Computed values

Sr₂Ca₂P₂O (space group I4/mmm) was studied in DFT-r2SCAN, where its shear modulus μ equals 46 GPa and its tensile modulus equals 110 GPa.

KSmB₁₂ (space group Fm3̄m) was studied in DFT-PBEsol, where its shear modulus μ equals 104 GPa and its tensile modulus equals 255 GPa.

Within DFT-r2SCAN, ZrNbFe₄ (space group F4̄3m) is found to have a shear modulus μ of 88 GPa and a tensile modulus of 220 GPa.

Within r2SCAN+rVV10, Ti5C4N (space group R-3m) is found to have a shear modulus μ of 209 GPa and a tensile modulus of 500 GPa.

wurtzite beryllium selenide was studied in DFT-r2SCAN, where its shear modulus μ equals 56 GPa and its tensile modulus equals 136 GPa.

Within r2SCAN+U, Cr₂Ta₂O₁₁ (space group R3̄m) is found to have a shear modulus μ of 33 GPa and a tensile modulus of 77 GPa.

PrSeBr (space group P21/c) was studied in r2SCAN+rVV10, where its shear modulus μ equals 19 GPa and its tensile modulus equals 48 GPa.

Within r2SCAN+rVV10, ordered In₀.₅Ga₀.₅As₀.₅P₀.₅ (space group R3m) is found to have a shear modulus μ of 38 GPa and a tensile modulus of 98 GPa.

Within r2SCAN+rVV10, MgCd₂Te₃ (space group Imm2) is found to have a shear modulus μ of 13 GPa and a tensile modulus of 36 GPa.

Within DFT-PBEsol, Sc₅O₇ (space group C2/m) is found to have a shear modulus μ of 93 GPa and a tensile modulus of 240 GPa.

V₃C (space group C222₁) was studied in DFT-r2SCAN, where its shear modulus μ equals 99 GPa and its tensile modulus equals 259 GPa.

Within DFT-r2SCAN, YCo₂Ga₃ (space group P6/mmm) is found to have a shear modulus μ of 65 GPa and a tensile modulus of 166 GPa.

Within DFT-r2SCAN, Zr5CdIn3 (space group P63/mcm) is found to have a shear modulus μ of 55 GPa and a tensile modulus of 140 GPa.

Os2Si3 (space group Pbcn) was studied in DFT-r2SCAN, where its shear modulus μ equals 137 GPa and its tensile modulus equals 345 GPa.

Within r2SCAN+rVV10, aluminium diboride (space group P6/mmm) is found to have a shear modulus μ of 128 GPa and a tensile modulus of 315 GPa. When it is measured, the Young's modulus is 500 GPa (single crystal, platelets, tensile, in platelet plane).

Within DFT-r2SCAN, Mo3Cr (space group Fm-3m) is found to have a shear modulus μ of 121 GPa and a tensile modulus of 308 GPa.

In₂AlP₃ (space group I4̄m2) was studied in r2SCAN+rVV10, where its shear modulus μ equals 39 GPa and its tensile modulus equals 99 GPa.

Within DFT-r2SCAN, Sc₂HfN₃ (space group C2/m) is found to have a shear modulus μ of 183 GPa and a tensile modulus of 435 GPa.

SrNdGaO₄ (space group I4mm) was studied in DFT-r2SCAN, where its shear modulus μ equals 87 GPa and its tensile modulus equals 220 GPa.

Within DFT-r2SCAN, TiTa₆Nb₂ (space group P3̄m1) is found to have a shear modulus μ of 50 GPa and a tensile modulus of 137 GPa.

Within r2SCAN+rVV10, AgBr₂ (space group C2/m) is found to have a shear modulus μ of 9 GPa and a tensile modulus of 23 GPa.

Within r2SCAN+rVV10, N2S3O (space group P212121) is found to have a shear modulus μ of 5 GPa and a tensile modulus of 14 GPa.

Within r2SCAN+U, Ba₃CrO₆ (space group Cmc2₁) is found to have a shear modulus μ of 16 GPa and a tensile modulus of 41 GPa.

Within DFT-r2SCAN, TaNb₂B₂ (space group P4/mbm) is found to have a shear modulus μ of 186 GPa and a tensile modulus of 450 GPa.